Computed values

CaSnVO5 in C2/c by r²SCAN+U -> ρ_calc 4.60 g cm⁻³
V2MnRh in P4/mmm by r2SCAN -> electric field gradient Vzz at V 0.57 ×10²¹ V/m², η of the EFG at V 0.00, modulus of the vanadium nuclear quadrupole coupling e²Qq/h 0.714 MHz, highest NQR transition frequency for V 0.153 MHz, electric field gradient Vzz at Mn 0.59 ×10²¹ V/m², η of the EFG at Mn 0.00
PaIn3Pb2Te6 in #12 by HSE06 -> computed VBM–CBM gap 0.93 eV
Fe3MnTa2 in #194 by r2SCAN -> optical reflectivity R at 450 nm 57 %, optical reflectivity R at 550 nm 62 %, optical reflectivity R at 633 nm 61 %, optical reflectivity R at 650 nm 61 %
Ba3PAt2 in #12 by r²SCAN+rVV10 -> D(EF) with spin-orbit interaction 0.49 per eV per atom
TlBSe3 in #9 by r2SCAN -> hole eff. mass (4° from a) 0.78 m_0, b-axis hole mass mh,b 1.1 m_0, hole mass 4° off the ab-plane normal 3.1 m_0
Mn3O4(OH)2 in C2/m by HSE06 -> computed Eg (direct) 2.68 eV
W3Sr5O14 in #9 by r2SCAN -> average Bader charge of Sr 1.64 e, average Bader charge of W 3.15 e, average Bader charge of O -1.26 e
La4SnBi2 in I-42d by r²SCAN+rVV10 -> minimum lanthanum–tin bond distance d_min 3.23 Å, minimum lanthanum–bismuth bond distance d_min 3.27 Å
RbBa2CrCl8 in P-1 by r²SCAN+U+rVV10 -> enthalpy of formation -2.29 eV per atom
SrTeS3 in #33 by HSE06 -> computed Eg (direct) 2.01 eV, computed band gap in the presence of spin-orbit coupling 1.93 eV, computed SOC-corrected minimum direct gap 1.93 eV
MoZrHf2 in #123 by r2SCAN -> unscreened Drude ħω_p 5.35 eV, minimum principal-axis bare plasma energy ħω_p,min 4.06 eV, lowest plasmon energy 13.29 eV, −ε1/ε2 at 633 nm 0.21, total solar absorptance of an opaque surface 39 %, T_lum (film thickness 10 nm) 31 %
In3Au2Sc3 in #189 by r2SCAN -> enthalpy of formation -0.71 eV per atom
IrRuTiSc in #216 by r2SCAN -> scandium 3d density of states at the Fermi energy per eV per scandium atom 0.066, titanium 3d density of states at the Fermi energy per eV per titanium atom 0.17, ruthenium 4d density of states at the Fermi energy per eV per ruthenium atom 0.083, iridium 5d density of states at the Fermi energy per eV per iridium atom 0.046
RbMg4AsP2 in P4/mmm by r²SCAN+rVV10 shifted to the HSE06 gap -> computed blueshift of the absorption onset from the bandgap 0.62 eV, direct absorption onset at α = 10 μm⁻¹ 3.34 eV, direct absorption coefficient at 589 nm 0.00 per μm, maximum theoretical PV efficiency for a 0.5-micrometer-thick absorber (direct absorption only) 10.0 %
InBa3S4Cl in #140 by r²SCAN+rVV10 -> per-atom electron population of the occupied Ba(5p) states 6.0, occupied Ba 5p band centre relative to the VBM -11.94 eV, per-atom electron population of the occupied In(5s) states 0.9, occupied In 5s band centre relative to the VBM -6.21 eV, per-atom electron population of the occupied In(5p) states 1.7, per-atom electron population of the occupied S(3p) states 5.2